Calculated properties

## LaPt2Ge [Pnma, orthorhombic]
DFT-r2SCAN results
DOS at the Fermi level (SOC included): 0.26 per eV per atom

## Na2PtH2 [I4/mmm, tetragonal]
DFT-r2SCAN results
DOS at the Fermi level (SOC included): 0.06 per eV per atom
binding energy per atom relative to free atoms (SOC included): 2.75 eV/atom

## Ca4IrZn [C2/c, monoclinic]
DFT-r2SCAN results
DOS at the Fermi level (SOC included): 0.56 per eV per atom
binding energy per atom relative to free atoms (SOC included): 2.97 eV/atom

## TaNi4P2 [P42/mnm]
DFT-r2SCAN results
DOS at the Fermi level (SOC included): 0.62 per eV per atom
binding energy per atom relative to free atoms (SOC included): 5.25 eV/atom

## YAgSn [P63mc, hexagonal]
DFT-r2SCAN results
DOS at the Fermi level (SOC included): 0.12 per eV per atom

## Ca5Hg3 [I4/mcm]
DFT-r2SCAN results
DOS at the Fermi level (SOC included): 0.82 per eV per atom

## Au4ZnAl2 [Pbam, orthorhombic]
DFT-r2SCAN results
DOS at the Fermi level (SOC included): 0.24 per eV per atom

## PbTc2O3F6 [P-3m1, trigonal]
DFT-r2SCAN results
DOS at the Fermi level (SOC included): 0.23 per eV per atom

## Ta2NiPt9 [P4/mmm]
DFT-r2SCAN results
DOS at the Fermi level (SOC included): 0.45 per eV per atom
binding energy per atom relative to free atoms (SOC included): 6.03 eV/atom

## ZrCuSn [Pnma, orthorhombic]
DFT-r2SCAN results
DOS at the Fermi level (SOC included): 0.39 per eV per atom

## VMnPtGa [F-43m, cubic]
DFT-r2SCAN results
DOS at the Fermi level (SOC included): 0.34 per eV per atom

## ScRhPtSn [F-43m, cubic]
DFT-r2SCAN results
DOS at the Fermi level (SOC included): 0.56 per eV per atom

## Pd7As2Te [I4/mmm, tetragonal]
DFT-r2SCAN results
DOS at the Fermi level (SOC included): 0.49 per eV per atom

## Cu2AuIn4 [R-3m, rhombohedral]
DFT-r2SCAN results
DOS at the Fermi level (SOC included): 0.34 per eV per atom

## BaIr2Zn2 [I4/mmm]
DFT-r2SCAN results
DOS at the Fermi level (SOC included): 0.17 per eV per atom

## Pd6PtAl [P4/mmm, tetragonal]
DFT-r2SCAN results
DOS at the Fermi level (SOC included): 1.22 per eV per atom

## ordered VW0.5Mo0.5 [Fm-3m, cubic]
DFT-r2SCAN results
DOS at the Fermi level (SOC included): 0.72 per eV per atom

## ScMnPt6 [P4/mmm]
DFT-r2SCAN results
DOS at the Fermi level (SOC included): 0.82 per eV per atom
binding energy per atom relative to free atoms (SOC included): 5.55 eV/atom

## Ba2Ir2Al3 [C2/m]
DFT-r2SCAN results
DOS at the Fermi level (SOC included): 0.50 per eV per atom

## Pd5PtAu2 [Pbam]
DFT-r2SCAN results
DOS at the Fermi level (SOC included): 1.13 per eV per atom

## IrCu6Zn10 [P-31m, trigonal]
DFT-r2SCAN results
DOS at the Fermi level (SOC included): 0.31 per eV per atom
binding energy per atom relative to free atoms (SOC included): 2.67 eV/atom

## NbV2Ir [Ama2]
DFT-r2SCAN results
DOS at the Fermi level (SOC included): 0.53 per eV per atom
binding energy per atom relative to free atoms (SOC included): 5.99 eV/atom

## Ta4AuZnC2 [P-6m2, hexagonal]
DFT-r2SCAN results
DOS at the Fermi level (SOC included): 0.43 per eV per atom

## SrAu4Bi [F-43m, cubic]
DFT-r2SCAN results
DOS at the Fermi level (SOC included): 0.48 per eV per atom

## ScIr3B2 [P6/mmm]
DFT-r2SCAN results
DOS at the Fermi level (SOC included): 0.15 per eV per atom
binding energy per atom relative to free atoms (SOC included): 6.59 eV/atom

## kappa-phase Hf9Mo4Fe
DFT-r2SCAN results
DOS at the Fermi level (SOC included): 0.98 per eV per atom

## Mg2In2Sn3 [Cmmm, orthorhombic]
DFT-r2SCAN results
DOS at the Fermi level (SOC included): 0.42 per eV per atom

## TaCo2Ir [I-4m2]
DFT-r2SCAN results
DOS at the Fermi level (SOC included): 0.77 per eV per atom
binding energy per atom relative to free atoms (SOC included): 6.07 eV/atom

## UCr6P4 [Pmmn, orthorhombic]
DFT-r2SCAN results
DOS at the Fermi level (SOC included): 0.51 per eV per atom

## Ag2SnSbSe4 [I4/mmm, tetragonal]
r²SCAN+rVV10 results
DOS at the Fermi level (SOC included): 0.40 per eV per atom

## Ba3Mg4Au4 [Immm, orthorhombic]
DFT-r2SCAN results
DOS at the Fermi level (SOC included): 0.50 per eV per atom

## Mg4PdSn [C2/c, monoclinic]
DFT-r2SCAN results
DOS at the Fermi level (SOC included): 0.33 per eV per atom